| compound | symmetry | case | method | remark | defect formation energy [eV] |
|---|---|---|---|---|---|
| GeSi2O6 | C2 | neutral Ge vacancy, 36-atom cell, from the pure elements | PBE | doubtful: it includes the strain energy of another functional's geometry | 12.09 |
| Ti8N5 | P-4m2 | neutral C interstitial, 26-atom cell, Ti-rich | SCAN | doubtful: it includes the strain energy of another functional's geometry | -1.93 |
| Ge7Si3 | R3m | neutral Ge vacancy (site 1 of 7), 40-atom cell, Ge-rich | PET-OMat-S (machine-learned potential) | - | 2.61 |
| MgZnSiO4 | Imma | neutral Zn-site vacancy (VZn), 28-atom supercell, elemental reference states | PBEsol | - | 5.03 |
| SnSi4C5 | I-4 | neutral Si-site vacancy (VSi), 30-atom supercell, elemental reference states | LDA | doubtful: it includes the strain energy of another functional's geometry | 8.49 |
| GeSiO4 | P-42_1m | neutral O self-interstitial (O(i)), 24-atom supercell, elemental reference states | PBEsol | - | 4.07 |
| GaAl2PAs2 | Imm2 | neutral Ga vacancy, 30-atom cell, from the pure elements | PBE | - | 4.11 |
| YNbSi4 | Amm2 | neutral C interstitial, 30-atom cell, from the pure elements | r²SCAN | doubtful: it includes the strain energy of another functional's geometry | 3.03 |
| Mg2CdSnO4 | Pm | neutral O-site vacancy (VO) (next to 2 Cd, 1 Mg and 1 Sn), 32-atom supercell, elemental reference states | rev-vdW-DF2 | - | 3.80 |
| cubic perovskite caesium calcium fluoride | - | neutral O interstitial (O(i)), 35-atom supercell, elemental reference states | PBE+D3(BJ) | doubtful: it includes the strain energy of another functional's geometry | 2.58 |
| bismuth oxyselenide (Bi2O2Se) | I4/mmm | neutral Se-on-Bi antisite defect (SeBi), 25-atom supercell, elemental reference states | SevenNet-l3i5 (machine-learned potential) | - | 2.77 |
| B4SbP3 | P-43m | neutral B-site vacancy (VB), 32-atom supercell, elemental reference states | PBE | - | 1.61 |
| Nb2CN | R-3m | neutral B interstitial, 28-atom cell, from the pure elements | MACE-MPA-0 (machine-learned potential) | - | 2.76 |
| Mg5ZnS6 | Cmmm | neutral Mg-site vacancy (VMg) (site 2 of 3), 24-atom supercell, elemental reference states | SevenNet-0 (machine-learned potential) | - | 4.64 |
| SnSi2Ge3 | I-4m2 | neutral Si vacancy, under +1% of biaxial strain in the (001) plane, 54-atom cell, from the pure elements | PET-MAD-S 1.6 (machine-learned potential) | - | 2.49 |
| Ti3MoAl8 | Imm2 | neutral Al vacancy (site 1 of 8), 24-atom cell, from the pure elements | vdW-DF-cx | doubtful: it includes the strain energy of another functional's geometry | 1.97 |